Ti3Mn2Rh [P-3m1], (10-13) surface / r2SCAN / vacuum work function: 4.1 eV
ZrGeSb [P4/nmm], (001) surface / r2SCAN / vacuum work function: 4.9 eV
ScGe3 [Cmcm], (111) surface / r2SCAN+rVV10 / vacuum work function: 4.0 eV
zinc bismuth antimonide (Zn3Bi4Sb2) [P-1, #2], (010) surface plane / r2SCAN+rVV10 / vacuum work function: 4.2 eV
yttrium germanide (Y5Ge3) [P63/mcm, #193], (0001) surface plane / r2SCAN+rVV10 / vacuum work function: 2.4 eV
calcium manganese iron germanide (CaMnFeGe2) [P4/nmm, #129], (102) surface plane / r2SCAN / vacuum work function: 3.6 eV
intermetallic In5Bi3(114) surface [I4/mcm, #140] / r2SCAN+rVV10 / vacuum work function: 4.2 eV
magnesium nickel silicide (Mg2Ni3Si) [R-3m, #166], (0001) surface plane, spin-unpolarized / r2SCAN+rVV10 / vacuum work function: 3.8 eV
MoCr7 [R-3m], (10-11) surface, no spin / r2SCAN / vacuum work function: 4.2 eV
PdAu [I41/amd], (111) surface / r2SCAN / vacuum work function: 5.1 eV
Heusler Pd2TiSn [Fm-3m], (211) surface / r2SCAN / vacuum work function: 4.3 eV
calcium palladium arsenide (Ca2Pd5As2) [P4/mmm, #123], (001) surface plane / r2SCAN / vacuum work function: 2.5 eV